First-principles data

H|Si3|Br at −2.6% strain with 5×10¹² electrons per cm²; r²SCAN; Stark shift ΔE_g -58 meV
H|Ge1Si2|H with 5×10¹² electrons per cm²; our DFT code (LDA, rigid bands); Stark shift ΔE_g 73 meV
CN|Si3|H at +2% strain with 20×10¹² electrons per cm²; VASP (PBE, rigid bands); Stark shift ΔE_g 5 meV
Br/Si5/H with a hole density of 2.4×10¹³ cm⁻² under 1.5% tensile strain; our DFT code (LDA, charged gate); Stark shift ΔE_g 20 meV; gate voltage V_g -2.57 V; capacitance-equivalent thickness (CET) 1.37 nm
H|Si4|CH3 at +1% strain with 17×10¹² electrons per cm²; our DFT code (LDA, rigid bands); Stark shift ΔE_g -41 meV; gate voltage V_g 1.79 V; capacitance-equivalent thickness (CET) 1.76 nm
H/Si6/H slab with sheet electron concentration n_s = 4.5×10¹² cm⁻²; our DFT code (LDA, rigid bands); Stark shift ΔE_g -79 meV; gate voltage V_g 0.770 V; capacitance-equivalent thickness (CET) 1.97 nm
H/Ge6/H (strain ε = −1.5%, hole concentration p = 8×10¹² cm⁻²); VASP (PBE, rigid bands); Stark shift ΔE_g -31 meV
H/Ge2Si3/H (strain ε = −1.5%, hole concentration p = 8×10¹² cm⁻²); VASP (PBE, rigid bands); Stark shift ΔE_g 139 meV